First-principles data

| Crystal | Symmetry | System | Theory | Remark | Result |
|---|---|---|---|---|---|
| β-Si3N4(0001) with 6.0 NH2 and 6.0 NH per nm² | - | etch step (*N)2(*NH)SiCl + HF(g) + H2O(g) → (*N)2(*NH)SiF + HCl(g) + H2O(g) (HF replacing Cl, with H2O as the proton's relay), 1.50 nm² cell | HSE06-D3(BJ)//r2SCAN+rVV10 | r2SCAN+rVV10 missed its lab check on barriers | activation energy from the adsorbed state 1.75 eV; transition-state energy minus the sum of the isolated reactant energies 0.65 eV; activation energy of the reverse reaction starting from the adsorbed products 1.83 eV |
| interstitially incorporated Ge in amorphous Al₂O₃ | - | +2 charge state, average over supercells | r²SCAN | not checked against measurements; a learned potential made the glass; a lower path may be missing; a saddle is unconfirmed | diffusion barrier for 10 Å of travel starting at the global-minimum site 3.70 eV |
| amorphous indium gallium zinc oxide with an atomic ratio of In:Ga:Zn = 2:1:2 | - | Zn atom (bonded to 4 O; 3.62 Å from the defect) at an O vacancy (charge 0; the missing O was bonded to 1 In and 3 Zn; nearest metals Zn at 1.5 Å, Zn at 1.6 Å, In at 2.0 Å, Zn at 3.1 Å and Ga at 3.6 Å) | LAK on r2SCAN geometries | such values missed their lab check; a learned potential made the glass | C_Q(⁶⁷Zn) 20.7 MHz |
| hexagonal tantalum(III) nitride | P6̄m2 | Ruᵢ | r²SCAN | not checked against measurements | heat of solution of Ru from bulk ruthenium 11.56 eV |